bare (100) face of TiN, reaction [C5H7O2]* + MoF6 → F* + [C5H7O2]MoF5* at a full inhibitor layer of acetylacetone (enol) (bound by Hacac → C5H7O2* + ½ H2; 3.4 per nm²), supercell area of 1.78 nm² by rev-vdW-DF2//r2SCAN+rVV10 (remark: not checked against measurements; from a constrained structure, not a true saddle; its electronic state is in doubt) → transition-state energy (relative to the separated reactants) 1.47 eV
amorphous Al2O3 with 7.2 OH/nm², reaction [C4H9O3P]H* + MoF6 → [C4H9O3P]MoF5* + HF at a full inhibitor layer of butylphosphonic acid (bound by BuPO3H2 + OH* → PC4H10O3* + H2O; 5.4 per nm²), supercell area of 1.11 nm² by optB88-vdW//r2SCAN+rVV10 (remark: not checked against measurements; one patch of a glass that a learned potential made; the reference layer relaxed to a lower form; the slab has a lower form) → transition-state energy (relative to the separated reactants) 1.05 eV, activation barrier (from the adsorbed state) 1.54 eV, reaction energy (from the separated reactants to the adsorbed products) 0.42 eV, reaction energy (from the separated reactants to the separated products) 0.38 eV
amorphous SiO2 with 4.1 OH/nm², reaction O-H* + MoCl5 → O-MoCl4* + HCl at a full inhibitor layer of dichlorodimethylsilane (bound by SiMe2Cl2 + H* → SiC2H6Cl* + HCl; 2.8 per nm²), supercell area of 1.45 nm² by HSE06-D3(BJ)//r2SCAN+rVV10 (remark: not checked against measurements; one patch of a glass that a learned potential made; the slab has a lower form) → transition-state energy (relative to the separated reactants) 0.66 eV, activation barrier (from the adsorbed state) 1.31 eV, shift of the transition-state energy by the inhibitor (inhibited less uninhibited surface, each at its best site) 1.17 eV, reaction energy (from the separated reactants to the adsorbed products) 0.29 eV, reaction energy (from the separated reactants to the separated products) 0.05 eV
bare tungsten(110), reaction Hf(NEtMe)4 → C12H31HfN4* + H* (by C-H scission; Hf(NEtMe)4 = tetrakis(ethylmethylamido)hafnium) at a full inhibitor layer of 3-hexyne (bound by hexyne → C6H9* + ½ H2; 3.4 per nm²), less one molecule per cell,, supercell area of 1.48 nm² by rev-vdW-DF2//r2SCAN+rVV10 (remark: not checked against measurements) → transition-state energy (relative to the separated reactants) -0.03 eV, activation barrier (from the adsorbed state) 0.82 eV, shift of the transition-state energy by the inhibitor (inhibited less uninhibited surface, each at its best site) 2.80 eV, reaction energy (from the separated reactants to the adsorbed products) -1.23 eV
amorphous HfO2 with 6.7 OH/nm², reaction [C4H9S]* + HfCp(NMe2)3 → NMe2* + [C4H9S]Hf(C5H5)(NMe2)2 (HfCp(NMe2)3 = (cyclopentadienyl)tris(dimethylamido)hafnium) at a full inhibitor layer of butanethiol (bound by BuSH + OH* → C4H9S* + H2O; 3.3 per nm²), less one molecule per cell,, supercell area of 1.19 nm² by ωB97M-V//r2SCAN+rVV10 (remark: not checked against measurements; from a constrained structure, not a true saddle; one patch of a glass that a learned potential made; the constraint may raise the top; the products lie above the transition state) → transition-state energy (relative to the separated reactants) 0.27 eV
amorphous Si3N4 with 4.3 NH2 and 4.3 NH per nm², reaction N-H* + MoCl5 → N-MoCl4* + HCl at a full inhibitor layer of pinacolborane (bound by HBpin + H* → BC6H12O2* + H2; 1.7 per nm²), less one molecule per cell,, 1.16 nm² cell by HSE06-D3(BJ)//r2SCAN+rVV10 (remark: not checked against measurements; its edge-sharing tetrahedra may be unusually reactive; one patch of a glass that a learned potential made; the slab has a lower form) → transition-state energy (relative to the separated reactants) -1.29 eV, activation barrier (from the adsorbed state) 0.38 eV, shift of the transition-state energy by the inhibitor (inhibited less uninhibited surface, each at its best site) -0.02 eV, reaction energy (from the separated reactants to the adsorbed products) -1.57 eV, reaction energy (from the separated reactants to the separated products) -1.15 eV
Si28B6P4O75 model of BPSG with three B and two P for every 14 Si, reaction B-O + NH3 → B-NH2 + H-O of one molecule with one B-O bond, attack on B in one BO3 unit, breaking a representative 1.36 Å bond to the O that bridges 1 B and 1 Si at 127° by r2SCAN+rVV10 (remark: barely checked against measurements; the glass is a bond-switching model; probably about 0.2 eV too low, to judge by coupled cluster on molecules) → transition-state energy (relative to the free gas and the empty glass) 0.97 eV, activation barrier (from the molecule's lowest state beside the bond) 1.77 eV
bare copper(111), reaction RuO4 → RuO3* + O* at a full inhibitor layer of pyrrole (bound by pyrrole → C4H4N* + ½ H2; 4.0 per nm²), supercell area of 1.48 nm² by rev-vdW-DF2//r2SCAN+rVV10 (remark: not checked against measurements; its electronic state is in doubt; the inhibitors move aside, over an unknown barrier) → transition-state energy (relative to the separated reactants) -1.15 eV, activation barrier (from the adsorbed state) 1.16 eV, shift of the transition-state energy by the inhibitor (inhibited less uninhibited surface, each at its best site) 0.65 eV
hydroxylated monoclinic ZrO2(-111), with 4.5 bridging OH per nm², reaction O-[C3H9Si]* + Zr(NMe2)4 → O-Zr(NMe2)3* + [C3H9Si]NMe2 (Zr(NMe2)4 = tetrakis(dimethylamido)zirconium) at a full inhibitor layer of (dimethylamino)trimethylsilane (bound by SiMe3(NMe2) + H* → SiC3H9* + C2H7N; 3.0 per nm²), 1.33 nm² cell by HSE06-D3(BJ)//r2SCAN+rVV10 (remark: not checked against measurements; a higher saddle may lie on the way; from a constrained structure, not a true saddle) → transition-state energy (relative to the separated reactants) 2.77 eV, activation barrier (from the adsorbed state) 3.57 eV
amorphous Ta2O5 with 4.7 OH/nm², reaction MoCl5 → MoCl4* + Cl* at a full inhibitor layer of acetic acid (bound by AcOH + OH* → C2H3O2* + H2O; 3.9 per nm²), less one molecule per cell,, supercell area of 1.27 nm² by rev-vdW-DF2//r2SCAN+rVV10 (remark: not checked against measurements; one patch of a glass that a learned potential made; the slab has a lower form) → transition-state energy (relative to the separated reactants) -0.49 eV, activation barrier (from the adsorbed state) 0.91 eV
amorphous InGaZnO4 with 6.9 OH per nm², reaction HfCl4 → HfCl3* + Cl* at a full inhibitor layer of (dimethylamino)trimethylsilane (bound by SiMe3(NMe2) + H* → SiC3H9* + C2H7N; 3.4 per nm²), less one molecule per cell,, 1.16 nm² cell by optB88-vdW//r2SCAN+rVV10 (remark: not checked against measurements; from a constrained structure, not a true saddle; one patch of a glass that a learned potential made; the slab has a lower form; the top may be a constrained point on the way into the layer) → transition-state energy (relative to the separated reactants) -0.47 eV, shift of the transition-state energy by the inhibitor (inhibited less uninhibited surface, each at its best site) 1.23 eV
amorphous SiOCN with 11 at.% H (Si40O40N18C10H14 model), reaction Si-C + H2 → Si-H + H-C of one molecule with one Si-C bond, at one 1.93 Å bond picked as typical, with the attacked Si bonded to 1 O, 1 N and 2 C, and the leaving C to 4 Si at angles of 102°, 107° and 113° to the bond by PBE0-D3(BJ) on r2SCAN+rVV10 geometries (remark: barely checked against measurements; the glass is a bond-switching model; other bonds change too; probably about 0.2 eV too low, to judge by coupled cluster on molecules) → transition-state energy (relative to the free gas and the empty glass) 2.70 eV, activation barrier (from the molecule's lowest state beside the bond) 1.04 eV
bare molybdenum(110), reaction Ru(EtCp)2 → Ru(EtCp)* + EtCp* (Ru(EtCp)2 = bis(ethylcyclopentadienyl)ruthenium), supercell area of 1.12 nm² by rev-vdW-DF2//r2SCAN+rVV10 (remark: r2SCAN+rVV10 missed its lab check on barriers; a higher saddle may lie on the way; crowded by its periodic images) → transition-state energy (relative to the separated reactants) -2.16 eV
Si(111), with one Br on each top Si atom, etch step (*Si)3SiBr + Br(g) → (*Si)2SiBr2 + *Si• (Br• breaking the Si-Si back bond), 1.15 nm² cell by RPBE//r2SCAN+rVV10 (remark: r2SCAN+rVV10 missed its lab check on barriers; a higher saddle may lie on the way; a lower path may exist; its electronic state is in doubt; semilocal DFT tends to lower or remove radicals' barriers; the saddle covers only part of the step; without the halogen atom's spin-orbit coupling) → transition-state energy (relative to the separated reactants) 2.43 eV
bare cobalt(0001), reaction [C4H7O]* + Ru(EtCp)2 → EtCp* + [C4H7O]Ru(EtCp)* (Ru(EtCp)2 = bis(ethylcyclopentadienyl)ruthenium) at a full inhibitor layer of butanal (bound by butanal → C4H7O* + ½ H2; 6.1 per nm²), less one molecule per cell,, supercell area of 1.47 nm² by rev-vdW-DF2//r2SCAN+rVV10 (remark: not checked against measurements; a structure isn't fully relaxed; from a constrained structure, not a true saddle; the reference layer relaxed to a lower form) → transition-state energy (relative to the separated reactants) 5.74 eV, activation barrier (from the adsorbed state) 6.16 eV
bare ruthenium(0001), reaction C5H7O2* + H2 → Hacac + H* at a full inhibitor layer of acetylacetone (enol) (bound by Hacac → C5H7O2* + ½ H2; 2.5 per nm²), supercell area of 1.57 nm² by optB88-vdW//r2SCAN+rVV10 (remark: r2SCAN+rVV10 missed its lab check on layers' densities and losses) → transition-state energy (relative to the separated reactants) 0.12 eV, largest barrier from a minimum on the path itself 0.57 eV, reaction energy (from the separated reactants to the adsorbed products) 0.01 eV, reaction energy (from the separated reactants to the separated products) 1.42 eV, reaction energy (from the separated reactants to the separated products, with the surface annealed) 1.13 eV, desorption energy of the gaseous product 1.41 eV
Si27C18O45H54 model of porous organosilicate glass (SiCOH) with two methyls for every three silicon atoms, reaction Si-O + H2 → Si-H + H-O of one molecule with one Si-O bond, one site picked for a low-lying TS, d(Si–O) = 1.62 Å, ∠Si–O–Si = 136°, attacked Si bound to 3 O + 1 C, leaving O to 2 Si by rev-vdW-DF2 on r2SCAN+rVV10 geometries (remark: barely checked against measurements; the glass is a bond-switching model; probably about 0.2 eV too low, to judge by coupled cluster on molecules) → transition-state energy (relative to the free gas and the empty glass) 2.41 eV, activation barrier (from the molecule's lowest state beside the bond) 2.52 eV
native oxide of Co metal (wurtzite CoO(0001) model, 5.7 bridging OH groups per nm²), reaction O-H* + Ru(EtCp)2 → O-Ru(EtCp)* + EtCpH (Ru(EtCp)2 = bis(ethylcyclopentadienyl)ruthenium) at a full inhibitor layer of butanethiol (bound by BuSH + OH* → C4H9S* + H2O; 5.7 per nm²), less one molecule per cell,, supercell area of 1.40 nm² by optB88-vdW//r2SCAN+rVV10 (remark: not checked against measurements; a structure isn't fully relaxed; from a constrained structure, not a true saddle; this method nearly closes the oxide's gap) → transition-state energy (relative to the separated reactants) 5.01 eV, activation barrier (from the adsorbed state) 5.81 eV, shift of the transition-state energy by the inhibitor (inhibited less uninhibited surface, each at its best site) 4.38 eV
Si4O5N2 with an amorphous structure, reaction Si-N + HF → Si-F + H-N of one molecule with one Si-N bond, one site chosen for a low-lying product: 1.84 Å bond, attacked Si with 3 O and 1 N neighbors, leaving N with 3 Si neighbors, angles to the bond 110° and 142° by PBE0-D3(BJ) on r2SCAN+rVV10 geometries (remark: barely checked against measurements; a learned potential made the glass; probably about 0.2 eV too low, to judge by coupled cluster on molecules) → transition-state energy (relative to the free gas and the empty glass) 0.32 eV, activation barrier (from the molecule's lowest state beside the bond) 0.34 eV
amorphous TiO2 with 4.1 OH/nm², reaction O-[C3H9Si]* + MoCl5 → O-MoCl4* + [C3H9Si]Cl at a full inhibitor layer of (dimethylamino)trimethylsilane (bound by SiMe3(NMe2) + H* → SiC3H9* + C2H7N; 3.4 per nm²), less one molecule per cell,, supercell area of 1.46 nm² by optB88-vdW//r2SCAN+rVV10 (remark: not checked against measurements; from a constrained structure, not a true saddle; one patch of a glass that a learned potential made; the true top may be higher) → transition-state energy (relative to the separated reactants) -0.87 eV, activation barrier (from the adsorbed state) 0.16 eV